Computed values

Nb5S4 in I4/m; r²SCAN; net magnetization 0.00 μB/atom
WC-type ZrTe; r²SCAN; net magnetization 0.00 μB/atom
CsK2NaGe9 in I4mm; r²SCAN; net magnetization 0.00 μB/atom
orthorhombic BeSiN2 in Pna21; r²SCAN; net magnetization 0.00 μB/atom
NaYC3 in Pmmn; r²SCAN; net magnetization 0.00 μB/atom
CdTh6Te5 in P4/mmm; r2SCAN+rVV10; net magnetization 0.00 μB/atom
Ca3MgHf3ZrO12 in P4_1; r²SCAN; net magnetization 0.00 μB/atom
Si2H2Se3 in P6_1; r²SCAN; net magnetization 0.00 μB/atom
Mn5B6 in Cmmm; r²SCAN; net magnetization 1.03 μB/atom
Sc3Bi in Pm-3m; r2SCAN+rVV10; net magnetization 0.85 μB/atom
Hf2B2C in R-3m; r²SCAN; net magnetization 0.00 μB/atom
Ca2HfSnO6 in P2_1/c; r²SCAN; net magnetization 0.00 μB/atom
monoclinic HfO2 in P21/c; r²SCAN; net magnetization 0.00 μB/atom
perovskite SrTaO2N; r²SCAN; net magnetization 0.00 μB/atom
BeGeN2 in Pmc21; r²SCAN; net magnetization 0.00 μB/atom
ThIn3 in Pm-3m; r²SCAN; net magnetization 0.00 μB/atom
Rh2ZnGa in Fm-3m; r²SCAN; net magnetization 0.00 μB/atom
Ti10Sn2N5 in I4/mmm; r²SCAN; net magnetization 0.00 μB/atom
Zr5Si4 in P4_12_12; r²SCAN; net magnetization 0.00 μB/atom
CsK2YNb2O8 in P-3; r²SCAN; net magnetization 0.00 μB/atom
Fe5Co4B2 in I41/amd; r²SCAN (remark: the magnetic order is undecided); net magnetization 1.86 μB/atom
Fe6Si2H in Fm-3m; r²SCAN; net magnetization 1.69 μB/atom
V2ReCo in Fm-3m; r²SCAN; net magnetization 0.46 μB/atom
Ca2HfGeO6 in Cmc2_1; r²SCAN; net magnetization 0.00 μB/atom